Calculated properties

TiNbO4 (I-4m2, tetragonal), (001) biaxial strain, ε = +3.6%
functional: RPBE
density of states within about 0.2 eV of the Fermi level: 0.543 states/eV per atom
spin polarisation near the Fermi level: 67.07 %
largest spin moment on one atom: 0.451 μB

W3Ge2Si4 (Cm, monoclinic), (100) biaxial strain, ε = +1.5%
functional: DFT (LDA)
remark: doubtful
density of states within about 0.2 eV of the Fermi level: 0.136 states/eV per atom

Si5CGe4 (R3m, rhombohedral), +1% axial strain in the [1-100] direction
functional: GFN1-xTB (tight binding)
density of states within about 0.2 eV of the Fermi level: 0.050 states/eV per atom

NbTeF2 (P4/mmm, tetragonal)
functional: DFT-PBEsol
density of states within about 0.2 eV of the Fermi level: 0.565 states/eV per atom
mean Fermi velocity: 4.666 10⁵ m/s

Nb2WMo (Pmm2, orthorhombic)
functional: WC
density of states within about 0.2 eV of the Fermi level: 0.593 states/eV per atom

La2PbGeO6 (P4/mmm)
functional: DFT (LDA)
density of states within about 0.2 eV of the Fermi level: 0.565 states/eV per atom

SnGeSe4 (P-3m1), +2% biaxial strain in the (0001) plane
functional: DFT (LDA)
density of states within about 0.2 eV of the Fermi level: 0.194 states/eV per atom

Co2RuNi (P-6m2, hexagonal)
functional: DFT-PBE
remark: not the ground state
density of states within about 0.2 eV of the Fermi level: 1.385 states/eV per atom
mean Fermi velocity: 2.547 10⁵ m/s
spin polarisation near the Fermi level: -46.11 %
largest spin moment on one atom: 1.429 μB
Drude plasma energy (mean over directions): 5.563 eV
Drude plasma energy (in the basal plane): 6.046 eV

B2 WMo, (001) biaxial strain, ε = +0.75%
functional: PBE+rVV10L
density of states within about 0.2 eV of the Fermi level: 0.525 states/eV per atom
energy relative to the unstrained cell: 2.889 meV/atom
mean in-plane stress, positive in tension: 3.997 GPa

LiCd (Pm-3m, cubic), external pressure of 1 GPa
functional: DFT-r2SCAN
density of states within about 0.2 eV of the Fermi level: 0.295 states/eV per atom
mean Fermi velocity: 12.04 10⁵ m/s
shear modulus (Hill average): 20.89 GPa
Young's modulus (Hill average): 52.89 GPa
elastic constant C11: 47.52 GPa
elastic constant C12: 32.78 GPa

stannite-type copper manganese tin selenide, +5.4% shear deformation between [001] and [100]
functional: DFT-r2SCAN
density of states within about 0.2 eV of the Fermi level: 0.105 states/eV per atom
spin polarisation near the Fermi level: 8.64 %
largest spin moment on one atom: 4.157 μB

InGaSeTe (P4mm)
functional: optB86b-vdW
remark: doubtful: the k-mesh, or the interpolation on it, may be too coarse
density of states within about 0.2 eV of the Fermi level: 0.438 states/eV per atom